## cubic BN, B self-interstitial, charge +2, spin 1/2, about C3v symmetry, nucleus: B with 4 N at 1.53 to 1.60 Å, 2.33 Å from the atom with the most spin, mean of 3 alike
r2SCAN on HSE06 geometries results
remark: this charge is never the stable one; in a test radical the isotropic part was over 25% off the all-electron value
isotropic ¹¹B hyperfine coupling constant: 24.1 MHz
b(¹¹B) (A∥ = a + 2b): 2.60 MHz